La3BeScS7 [#173] (evaluated at temperature T = 600 K) was studied in r2SCAN, where its frequency below which heat is carried in 100 nm grains (50%) equals 45 cm-1 and its frequency below which heat is carried in 100 nm grains (90%) equals 239 cm-1.

Within r2SCAN, Ba5(BO3)3(CN) [#20] is found to have a vibrational free energy (50 K) of 77 meV/atom, a vibrational free energy (100 K) of 74 meV/atom, a vibrational free energy (200 K) of 60 meV/atom, a vibrational free energy (298 K) of 38 meV/atom, a vibrational free energy (600 K) of -64 meV/atom and a vibrational free energy (1000 K) of -251 meV/atom.

Within PBEsol, CoNi [#51] is found to have a plasma energy (carriers by spin, majority) of 5.4 eV, a states at Fermi level (carriers by spin, majority) of 0.15 per eV per atom, an electron phonon coupling lambda (carriers by spin, majority) of 0.068, a transport electron phonon coupling (carriers by spin, majority) of 0.067, a plasma energy (carriers by spin, minority) of 3.3 eV and a states at Fermi level (carriers by spin, minority) of 0.77 per eV per atom.

SrPtIn2 [Cmcm] was studied in PBEsol+SOC, where its plasma energy equals 4.0 eV, its root mean square Fermi speed equals 0.58 ×10⁶ m/s, its coupling weighted logarithmic mean phonon energy equals 10 meV, its coupling weighted root mean square phonon energy equals 12 meV, its lambda times mean square phonon energy equals 44 meV² and its phonon energy below which half of lambda lies equals 11 meV.

NaGdMgWO6 [P21] (at 600 K) was studied in r2SCAN, where its frequency below which heat is carried (50%) equals 53 cm-1 and its frequency below which heat is carried (90%) equals 157 cm-1.

Within r²SCAN+rVV10, SnSeS [P63mc] (at 300 K) is found to have a lattice thermal conductivity within one 100 nm grain (a) of 7.0 W/(m K), a lattice thermal conductivity within one 100 nm grain (b) of 7.0 W/(m K) and a lattice thermal conductivity within one 100 nm grain (c) of 0.73 W/(m K).

Within r2SCAN, NASICON-type cesium zirconium phosphate is found to have a rms displacement at 298 K (O, c) of 0.098 Å and a rms displacement at 298 K (O, perpendicular to c) of 0.109 Å.

Within r2SCAN, lithium strontium orthosilicate [#152] (evaluated at temperature T = 600 K) is found to have a lattice thermal conductivity (a) of 2.2 W/(m K), a lattice thermal conductivity (b) of 2.2 W/(m K) and a lattice thermal conductivity (c) of 2.2 W/(m K).